1. InAl2Y3N6 in P31m, No. 157: PBEsol formation energy per atom -1.19 eV/atom
2. Cr4Nd3LaO12 in Pm, No. 6: PBE+U formation energy per atom -3.16 eV/atom
3. ZrHf3Si4 in Cmc21: PBEsol formation energy per atom -0.93 eV/atom
4. HfSiC2 in R3m, No. 160: AM05 formation energy per atom 0.01 eV/atom
5. Al6CoRh5 in Cmmm, No. 65: PBE formation energy per atom -0.99 eV/atom
6. wurtzite aluminum antimonide in P6_3mc, No. 186: rSCAN (remark: doubtful: it includes the strain energy of another functional's geometry) formation energy per atom -0.26 eV/atom; vs experiment: AlSb (F-43m): formation enthalpy = -12.034 kcal/mol (298 K)
7. barium chromate(V) in R-3m, No. 166: PBE formation energy per atom -2.49 eV/atom
8. Ta3WN4 in P-3m1, No. 164: SCAN (remark: doubtful: it includes the strain energy of another functional's geometry) formation energy per atom -0.92 eV/atom
9. tungsten trisulfide in P-42_1m, No. 113: LDA formation energy per atom -0.30 eV/atom
10. La3Cs3Si2Br4 in Cc, No. 9: PBE+D3(BJ) (remark: doubtful: it includes the strain energy of another functional's geometry) formation energy per atom -1.16 eV/atom
11. TaPtS4 in P2/m: PET-MAD-S 1.6 (machine-learned potential) (remark: doubtful: it includes the strain energy of another functional's geometry) formation energy per atom -0.75 eV/atom
12. Al3PdNiCe in P6_3/mmc, No. 194: PBEsol formation energy per atom -0.67 eV/atom